reaction Ru(CH2CHCHCH2)(PhEt)* + O* → Ru(PhEt)* + CH2CHCHCH2O* on Ru(10-15), PhEt: ethylbenzene | harmonic transition-state theory on rev-vdW-DF2 (remark: this method missed its lab check on barriers; an adsorbate's ring lies on the surface, and has nearly left its metal; only an estimate, as no saddle converged) | log10 of the backward rate constant in site⁻¹ s⁻¹ at 300 °C and unit coverages: -1.5
surface reaction SiH<sub>3</sub>Cl* → SiH<sub>3</sub>* + Cl* on silicon-terminated tetragonal MoSi<sub>2</sub>(112) precovered with 4.0 N(CH<sub>3</sub>)<sub>2</sub>/nm², supercell area of 1.24 nm² | harmonic transition-state theory on optB88-vdW//rev-vdW-DF2 (remark: the same calculation in rev-vdW-DF2 missed its lab check on clean surfaces' barriers; an adsorbed state may be short-lived; the barrier may be too low, as DFT didn't follow the whole path) | log10 of the backward rate constant in site⁻¹ s⁻¹ at 300 °C and unit coverages: -4.3
reaction Mo((CH3)3CN)2(N(CH3)2)(NH2)* → Mo((CH3)3CN)2(HN(CH3)2)(NH)* on Mo/N-terminated β-Mo2N(001) | harmonic transition-state theory on rev-vdW-DF2 (remark: this method missed its lab check on barriers) | log₁₀ of the backward rate constant k<sub>b</sub> (s⁻¹) at 300 °C: 9.1
the reaction Ir(EtCp)(cod)* → Ir(cyclo[C(CHCH3)CHCHCHCH])(cod)* + H* on Ir(111), cod: 1,5-cyclooctadiene | harmonic transition-state theory on optB88-vdW//rev-vdW-DF2 (remark: the same calculation in rev-vdW-DF2 missed its lab check on barriers; an adsorbate's ring lies on the surface, and has nearly left its metal) | log10 of the backward rate constant in site⁻¹ s⁻¹ at 300 °C and unit coverages: -14.8
reaction Rh(MeCp)(chd)* + O* → Rh(cyclo[C(CH2)CHCHCHCH])(chd)* + OH* on Rh(111), chd: 1,3-cyclohexadiene | harmonic transition-state theory on r²SCAN+rVV10//rev-vdW-DF2 (remark: the same calculation in rev-vdW-DF2 missed its lab check on barriers; an adsorbate's ring lies on the surface, and has nearly left its metal; the slab's lower magnetic state isn't used) | log10 of the backward rate constant in site⁻¹ s⁻¹ at 300 °C and unit coverages: -14.6
cleavage of adsorbed Si<sub>2</sub>H<sub>6</sub> into 2 surface-bound SiH<sub>3</sub> fragments on the Si-terminated (210) facet of HfSi (unit cell with b < c < a) | harmonic transition-state theory on optB88-vdW//rev-vdW-DF2 (remark: the same calculation in rev-vdW-DF2 missed its lab check on barriers) | log10 of the backward rate constant in site⁻¹ s⁻¹ at 300 °C and unit coverages: 8.1 | reactive sticking coefficient at 300 °C (log10): 0.0
MoOBr* → MoBr* + O* step on Mo<sub>3</sub>Si(110) with Si termination and 8.9 O per nm² preadsorbed, supercell area of 1.35 nm² | harmonic transition-state theory on RPBE//rev-vdW-DF2 (remark: the surface itself rearranges; the layer rearranges into a lower form than its reference; the layer has a lower arrangement that the search missed; the layer rearranges into a higher form than its reference, and a lower one may exist) | log10 of the backward rate constant in site⁻¹ s⁻¹ at 300 °C and unit coverages: 5.5
reaction ScBr* + H* → Sc* + HBr* on Sc/Si-terminated ScSi(010) (axes c < a < b) | harmonic transition-state theory on r²SCAN+rVV10//rev-vdW-DF2 (remark: the same calculation in rev-vdW-DF2 missed its lab check on barriers; the path's real top is probably higher; only an estimate, as no saddle converged) | log10 of the backward rate constant in site⁻¹ s⁻¹ at 300 °C and unit coverages: 13.1
SiI<sub>3</sub>OCH(CH<sub>3</sub>)<sub>2</sub>(ads) → CH<sub>3</sub>CH(CH<sub>3</sub>)O(ads) + SiI<sub>3</sub>(ads) on C54-TiSi<sub>2</sub>(131), Si/Ti-terminated, Miller indices referred to axes a < b < c | harmonic transition-state theory on RPBE//rev-vdW-DF2 (remark: it probably has a faster way to split) | log10 of the backward rate constant in site⁻¹ s⁻¹ at 300 °C and unit coverages: -2.5 | reactive sticking coefficient at 300 °C (log10): -1.2
CN* → C* + N* on Al/Co-terminated CoAl(110) | harmonic transition-state theory on r²SCAN+rVV10//rev-vdW-DF2 (remark: the same calculation in rev-vdW-DF2 missed its lab check on barriers; the slab's lower magnetic state isn't used) | log10 of the backward rate constant in site⁻¹ s⁻¹ at 300 °C and unit coverages: -6.7
SiClF<sub>3</sub>* → SiF<sub>3</sub>* + Cl* on F-precovered, Si-terminated tetragonal WSi<sub>2</sub>(112) (9.6 F/nm²), supercell area of 1.24 nm² | harmonic transition-state theory on r²SCAN+rVV10//rev-vdW-DF2 (remark: the same calculation in rev-vdW-DF2 missed its lab check on clean surfaces' barriers; the surface itself rearranges; the layer rearranges into a higher form than its reference, and a lower one may exist; an adsorbed state may be short-lived; the barrier may be too high, as the path starts above the reactants' lowest state; may include a further rebuilding of the surface) | log10 of the backward rate constant in site⁻¹ s⁻¹ at 300 °C and unit coverages: -3.9
dissociation of adsorbed Si<sub>2</sub>H<sub>6</sub> into 2 SiH<sub>3</sub>* on Si-terminated NiSi<sub>2</sub>(111) precovered with 5.2 CH<sub>2</sub>CHCH<sub>2</sub> nm⁻², supercell area of 1.15 nm² | harmonic transition-state theory on RPBE//rev-vdW-DF2 (remark: the surface itself rearranges; the layer has a lower arrangement that the search missed; counts from the reactant's rearranged layer; the search may have missed a lower arrangement of the layer; no saddle, and the path may rise further) | log10 of the backward rate constant in site⁻¹ s⁻¹ at 300 °C and unit coverages: 0.7